First-principles data

compound	system	theory	remark	result
the aqueous oxidation of the Ge-H bond of GeH(SiH3)(OH)-H (a cluster model of SiGe) by peracetic acid	3 further explicit waters, etchant at 1 mol/L, one-step oxidation	ωB97M-V/C-PCM//B3LYP-D4	this method missed its lab check; probably too high, as this functional overestimates saddles with a long O-O bond	transition-state free energy relative to infinitely separated reactants at 25 °C (Ge–O and H–O bonds form as Ge–H and O–O bonds break) 128.3 kJ/mol
the gas-phase dissociative ionization e⁻ + Ru(PMe3) → Ru + PMe3⁺ + 2 e⁻	-	ωB97M-V//ωB97X-D3(BJ)	not checked against measurements; an atom's spin-orbit lowering may be too small	thermochemical onset at 0 K 9.41 eV
gas-phase protolysis Cu(acac)2 + CH3OH → Cu(CH3O)(acac) + Hacac	Hacac: acetylacetone (enol), acac: acetylacetonate	r2SCAN-D4//ωB97X-D3(BJ)	the same calculation in ωB97M-V missed its lab check on transition metals' reaction enthalpies	enthalpy of reaction at 298 K 96.3 kJ/mol
O vacancy occupied by a single H atom in a-Ga2O3	defect charge +1, H bridging two Ga at 1.61 and 1.77 Å, H to nearest O 2.33 Å	DFT (r2SCAN)	a learned potential made the glass; this method's wavenumbers just missed their lab check	maximum harmonic vibrational wavenumber of H 1815 1/cm; Bader atomic charge of H -0.47 e
cleavage of fluorine from surface-bound SiClF, with SiCl and F both staying adsorbed, on tetragonal MoSi2(112) terminated by silicon	-	r2SCAN+rVV10//rev-vdW-DF2	not checked against measurements; the surface itself rearranges	energy change of the surface reaction, each species adsorbed on its own -0.26 eV
amorphous InGaZnO4 with a low mass density of 4.75 g cm⁻³	quenched sample no. 4, free of defects	LAK ΔSCF on r2SCAN geometries	such values missed their lab check; a learned potential made the glass	Δ(ΔBE) vs. crystalline In2O3 (mean O 1s BE minus mean In 3d BE) 0.08 eV; change in the average O 1s − Ga 2p binding energy difference relative to crystalline β-Ga2O3 -0.10 eV; Δ(ΔBE) vs. crystalline ZnO (mean O 1s BE minus mean Zn 2p BE) -0.19 eV
O vacancy with added H near the amorphous HfO2/amorphous InGaZn4O7 interface	depth in a-InGaZn4O7 = 1.8 Å, relative to interface 1	hybrid DFT (HSE06)	one site in one model; a lower structure may be missing; the passivant doesn't stay bonded at the defect; not checked against measurements	reaction energy of passivation with H2 as the atomic reservoir, EF at midgap of amorphous InGaZn4O7 (negative if exothermic) -1.68 eV
reaction Cu(iPr-amd)* + H* → Cu* + HiPr-amd* on Cu(111)	HiPr-amd: N,N'-diisopropylacetamidine, iPr-amd: N,N'-diisopropylacetamidinate	RPBE//rev-vdW-DF2	the saddle is only one stage's, and another may be higher; DFT didn't follow the whole path	activation energy relative to the separately adsorbed reactants 0.99 eV